DFT results

Calculations on the reaction In(CH3)3(g) → In(CH3)2* + CH3* (dissociative adsorption) at two bonded surface atoms (bare Si and bare Si) on otherwise H-covered Si(110) (1.25 nm² cell) with HSE06-D3(BJ)//r2SCAN+rVV10 with a CCSD(T) cluster correction (remark: not checked against measurements) yield an adsorption energy before reaction (negative if bound) of -0.83 eV and a reaction energy (from the separated reactants to the product) of -3.30 eV.
Calculations on the reaction O-SiMe2(NMe2)* + N2H4 → O-SiMe2(NHNH2)* + HNMe2 (co-reactant's ligand exchange; following O-H* + SiMe2(NMe2)2 → O-SiMe2(NMe2)* + HNMe2; the grafted Si is bonded to one O of the surface) on low-cristobalite SiO₂(101) with 4.9 single silanol groups per square nanometre (1.63 nm² cell) with RPBE//r2SCAN+rVV10 (remark: not checked against measurements) yield an adsorption energy before reaction (negative if bound) of -0.35 eV, a reaction energy (from the separated reactants to the separated products) of -0.03 eV, a reaction energy (from the separated reactants to the separated products, at the best site found) of -0.29 eV, a reaction energy (from the separated reactants to the adsorbed products, before desorption) of 0.11 eV and a desorption energy of the gaseous product of -0.14 eV.